Calculated properties

Compound; Symmetry; Case; measured; Theory; Remark; Result
Sr2ZrSnO6; I4/m; +1.5% biaxial strain in the (100) plane, other dimensions held; -; DFT-PBEsol; -; calculated minimum vertical band gap 3.826 eV
Pb2HfZrO6; P4/mmm; -; -; DFT-PBEsol; -; "lattice parameter along the a axis 4.125 Å; unit cell dimension c 8.252 Å; calculated density 9.227 g/cc; ⟨d_NN⟩ 2.228 Å"
CdHg4ZnSe6; Cm; -; -; HSE03; -; calculated bandgap 0.3 eV
strontium titanate (SrTiO3); P4/mbm; cell parameters taken from SrHfO3; -; DFT (LDA); doubtful; hole eff. mass (directional harmonic avg.) 1.227 mₑ
Ti3NiSi4; Pm; -4.5% (100) biaxial strain; -; DFT-PBEsol; -; atomic volume 13 Å^3/atom
SiGe2N4; P21/m; +2% biaxial strain in the (010) plane; -; PET-OMat-S (machine-learned potential); -; atomic volume 12 Å^3/atom
L1₁-ordered PtCu; -; -1% (0001) biaxial strain; -; DFT (LDA); doubtful; energy relative to the unstrained structure 3.906 meV per atom
Pb3GeSn2; Imm2; (010) biaxial strain, ε_∥ = +4.5%, ε_⊥ = 0; -; DFT-r2SCAN; doubtful; energy relative to the unstrained structure 34.98 meV per atom
wurtzite indium phosphide; -; uniaxial strain ∥ [0001]: +1%; -; r2SCAN+D4; -; "energy relative to the unstrained structure 0.958 meV per atom; tension-positive uniaxial stress 1.208 GPa"
Hg6SSe5; P3m1; -; -; PET-MAD-S 1.6 (machine-learned potential); without LO-TO splitting; maximum zone-center phonon frequency (no LO-TO splitting) 239 cm⁻¹
Cu4AuAgSn4; Pm; cell parameters taken from Pd4AuAgSn4; -; DFT-r2SCAN; -; density of electronic states g(E) within roughly 0.2 eV on either side of the Fermi level 0.341 states/eV per atom
YIn2N3; P-3m1; -; -; PET-OMat-S (machine-learned potential); -; E_f -0.4 eV/atom
B1 silver fluoride; -; -; band gap = 2.8 eV; WC+SOC; -; calculated bandgap 0.0 eV
ordered Cd0.875Zn0.125S; P3m1; -0.8% (11-20) biaxial strain; -; PET-OMat-S (machine-learned potential); -; "energy relative to the unstrained structure 0.834 meV per atom; avg. in-plane stress (+ = tension) -0.641 GPa"
sodium titanium disulfide (NaTiS2); R-3m; cell parameters taken from NaCrS2; -; r2SCAN+rVV10; -; net spin moment 0.2 μ_B/atom
GaAlPSb; Pmm2; -1% (010) biaxial strain; -; DFT-r2SCAN; -; "energy relative to the unstrained structure 2.254 meV per atom; avg. in-plane stress (+ = tension) -1.490 GPa"
Cs2AuLuI6; P4/mmm; -; -; PET-OMat-S (machine-learned potential); -; "Hill shear modulus 3.53 GPa; Young's modulus (Voigt–Reuss–Hill average) 9.57 GPa; elastic constant C11 39.48 GPa; elastic constant C12 10.89 GPa; elastic constant C13 4.86 GPa; elastic constant C33 8.18 GPa"
Cs2Ge2Cl3Br3; Cm; -; -; PET-OMat-S (machine-learned potential); -; atomic volume 37 Å^3/atom
rock-salt yttrium monoselenide; Fm-3m; -3% (001) biaxial strain; -; DFT-PBEsol; -; "calculated density 6.415 g/cc; ⟨d_NN⟩ 2.757 Å; shortest Y–X distance (X in the first shell) 2.757 Å; largest Y–ligand distance in the first coordination shell 2.859 Å; strain along the (001) plane normal 0.588 %"
chromium(III) oxychloride (CrOCl); -; atomically thin sheet; -; DFT-PBE; -; VBM depth below vacuum 5.8 eV
rock-salt vanadium nitride; -; cell parameters taken from TiN; VN (B1, Fm-3m): bulk modulus = 268 GPa (film on MgO substrate, may not reflect bulk value); DFT-PBEsol; -; compression modulus 224 GPa
TiSi2O6; C2; -; -; DFT-PBEsol; doubtful; CBM effective mass 5.71 mₑ
Si8CGe7; Amm2; uniaxial strain ∥ [100]: -2%; -; PET-MAD-S 1.6 (machine-learned potential); -; "energy relative to the unstrained structure 3.484 meV per atom; tension-positive uniaxial stress -2.884 GPa"
Ga7BP8; Pm; -; -; GFN1-xTB (tight binding); -; Debye temperature from elastic wave velocities 403.6 K